DFT results

| Formula | Symmetry | Case | Method | Result |
|---|---|---|---|---|
| monoclinic B4 Mo1 Ti3 | Pm | (012) slab | RPBE | RPBE-calculated oxygen adsorption energy ΔE_O* -2.172 eV |
| tau-zirconium bis(monohydrogen orthophosphate) | - | - | r2SCAN | net magnetization 0.0 μ_B/atom |
| orthorhombic Mn5 Ni1 | Amm2 | - | r2SCAN | maximum magnetic moment on an individual atom 3.63 μB; magnetisation μ0M 0.00 T; absolute DOS spin polarization at EF 0.00 % |
| Fe5Ni3 | Cmmm | (001) surface | RPBE | surface energy σ 2.0 J m-2 |